r2SCAN+D3(BJ) run on α-TiCl₃, substitutional Cd on the Ti site, Cd doping level: 12.5% finished: M_tot per cell = 6 μ_B, largest local spin magnetic moment μ_spin = 0.735 μ_B
rVV10 run on Ga₃YN₄ in P4̄3m, substitutional Cd on the Y site, 1/4 substitution finished: M_tot per cell = 0.999 μ_B, largest local spin magnetic moment μ_spin = 0.117 μ_B
HSE06 hybrid DFT run on ZnInAlO4 in Imma, Ni substituting for In, 1 in 4 finished: M_tot per cell = 1 μ_B, largest local spin magnetic moment μ_spin = 0.852 μ_B
DFT (PBE) run on Al2AsP in P-4m2, neutral P vacancy, 32-atom cell finished: M_tot per cell = 0.999 μ_B, largest local spin magnetic moment μ_spin = 0.038 μ_B
r2SCAN meta-GGA run on Rb₄AgFeF₈ in C2/m, neutral Ag antisite on the Rb site (site 2 of 2), cell size N_atoms = 28 (remark: not the ground state; doubtful: the moment doesn't fit the electron count, so bands are partly filled on this k-mesh) finished: M_tot per cell = 9.809 μ_B, largest local spin magnetic moment μ_spin = 3.935 μ_B
rev-vdW-DF2 run on MnPS3 in C2/m, Cd substituting for Mn, 1 in 6 finished: M_tot per cell = 5 μ_B, largest local spin magnetic moment μ_spin = 4.181 μ_B
DFT-LDA run on K4ZnAsP in R3m, Al substituting for Zn, 1 in 4 (remark: doubtful) finished: M_tot per cell = 0.233 μ_B, largest local spin magnetic moment μ_spin = 0.042 μ_B
DFT (PBE) run on SrIn₂P₂ in P6₃/mmc, substitutional La on the Sr site, 1/6 substitution (remark: doubtful: the moment doesn't fit the electron count, so bands are partly filled on this k-mesh) finished: M_tot per cell = 0.778 μ_B, largest local spin magnetic moment μ_spin = 0.057 μ_B
DFT (PBEsol) run on In₂AlP₂As in P3m1, neutral In vacancy (next to 1 As and 3 P), cell size N_atoms = 24 (remark: doubtful) finished: M_tot per cell = 0.003 μ_B, largest local spin magnetic moment μ_spin = 0.001 μ_B
DFT (PBE) run on SrGaSnH in P3m1, substitutional P on the Sn site, 1/9 substitution (remark: doubtful) finished: M_tot per cell = 0.195 μ_B, largest local spin magnetic moment μ_spin = 0.007 μ_B
DFT (PBE) run on In₄AlP₃As₂ in Cm, neutral In antisite on the As site (site 2 of 2), cell size N_atoms = 30 (remark: doubtful: the moment doesn't fit the electron count, so bands are partly filled on this k-mesh) finished: M_tot per cell = 0.667 μ_B, largest local spin magnetic moment μ_spin = 0.099 μ_B
DFT (PBE) run on phenacite-type Ge₃N₄, substitutional S on the N site (site 1 of 2), 1/16 substitution (remark: doubtful) finished: M_tot per cell = 0.107 μ_B, largest local spin magnetic moment μ_spin = 0.003 μ_B
PBEsol+D3 run on 3C-SiC in F4̄3m, substitutional N on the C site, 1/16 substitution (remark: doubtful) finished: M_tot per cell = 0.087 μ_B, largest local spin magnetic moment μ_spin = 0.002 μ_B
DFT (PBE) run on YScInN₃ in I4mm, substitutional Ti on the Sc site, 1/5 substitution (remark: doubtful) finished: M_tot per cell = 0.184 μ_B, largest local spin magnetic moment μ_spin = 0.068 μ_B
DFT (PBE) run on KLaTi₂O₆ in Amm2, substitutional F on the O site (site 2 of 3), F doping level: 8.33% (remark: doubtful: the moment doesn't fit the electron count, so bands are partly filled on this k-mesh) finished: M_tot per cell = 0.750 μ_B, largest local spin magnetic moment μ_spin = 0.206 μ_B
PBE+D3(BJ) run on In₄Te₂SeS in P3m1, substitutional P on the Se site, 1/4 substitution (remark: doubtful: the moment doesn't fit the electron count, so bands are partly filled on this k-mesh) finished: M_tot per cell = 0.555 μ_B, largest local spin magnetic moment μ_spin = 0.040 μ_B
DFT (PBE) run on ZrSiC2 in R3m, B substituting for C (next to 1 Si), under +3.6% of biaxial strain in the (0001) plane (on the ordered crystal's own axes), 1 in 14 finished: M_tot per cell = 1 μ_B, largest local spin magnetic moment μ_spin = 0.203 μ_B
DFT (PBEsol) run on Li₃GaAl₂O₆ in C2/m, substitutional Hg on the Al site, 1/6 substitution finished: M_tot per cell = 1 μ_B, largest local spin magnetic moment μ_spin = 0.219 μ_B
DFT (PBE) run on B2 CsCl, substitutional Ba on the Cs site, Ba doping level: 6.25% (remark: doubtful: the moment doesn't fit the electron count, so bands are partly filled on this k-mesh) finished: M_tot per cell = 0.780 μ_B, largest local spin magnetic moment μ_spin = 0.182 μ_B
r2SCAN meta-GGA run on chalcopyrite BeSiN₂, neutral N self-interstitial, cell size N_atoms = 32 finished: M_tot per cell = 1 μ_B
r2SCAN meta-GGA run on Al₄PSbAs₂ in I4̄, neutral As vacancy (site 2 of 2), cell size N_atoms = 32 finished: M_tot per cell = 0.999 μ_B, largest local spin magnetic moment μ_spin = 0.040 μ_B
DFT-LDA run on Cs₃BiSbBr₉ in P3m1, neutral Br vacancy (next to 1 Sb), cell size N_atoms = 28 finished: M_tot per cell = 1 μ_B, largest local spin magnetic moment μ_spin = 0.302 μ_B
rev-vdW-DF2 run on Sc₂Ge₂Te₅ in P3̄m1, substitutional I on the Te site (next to 3 Sc), 1/20 substitution (remark: doubtful) finished: M_tot per cell = 0.160 μ_B, largest local spin magnetic moment μ_spin = 0.027 μ_B
DFT (PBEsol) run on In₃P₂As in Pmm2, substitutional Sn on the P site (site 3 of 3), 1/8 substitution (remark: doubtful: the moment doesn't fit the electron count, so bands are partly filled on this k-mesh) finished: M_tot per cell = 0.560 μ_B, largest local spin magnetic moment μ_spin = 0.111 μ_B
r2SCAN meta-GGA run on 2H-AlP, neutral Al vacancy, cell size N_atoms = 36 (remark: doubtful: the moment doesn't fit the electron count, so bands are partly filled on this k-mesh) finished: M_tot per cell = 1.5 μ_B, largest local spin magnetic moment μ_spin = 0.282 μ_B
revPBE run on β-Si₃N₄, neutral Si vacancy, cell size N_atoms = 28 finished: M_tot per cell = 3.997 μ_B, largest local spin magnetic moment μ_spin = 0.629 μ_B
DFT (PBE) run on Co₃InSnS₂ in R3̄m, substitutional Sb on the Sn site, 1/4 substitution (remark: doubtful) finished: M_tot per cell = 0.947 μ_B
AM05 run on wurtzite ZnSe, substitutional As on the Se site, As doping level: 5.56% (remark: doubtful) finished: M_tot per cell = 0.188 μ_B, largest local spin magnetic moment μ_spin = 0.056 μ_B
PBEsol+U run on MnSb₂F₁₂, substitutional Sn on the Sb site in a sheet, Sn doping level: 16.7% finished: M_tot per cell = 14 μ_B, largest local spin magnetic moment μ_spin = 4.683 μ_B
DFT (PBE) run on LiCl in Immm, substitutional Cd on the Li site, +1.5% (110) epitaxial strain, dopant fraction 1/27 finished: M_tot per cell = 1 μ_B, largest local spin magnetic moment μ_spin = 0.788 μ_B
r2SCAN meta-GGA run on WSeTe, neutral W antisite on the Te site in a sheet, cell size N_atoms = 36 finished: M_tot per cell = 2 μ_B, largest local spin magnetic moment μ_spin = 0.892 μ_B
DFT (PBEsol) run on O3-type NaCoO₂, neutral Co vacancy, cell size N_atoms = 28 finished: M_tot per cell = 3 μ_B, largest local spin magnetic moment μ_spin = 0.349 μ_B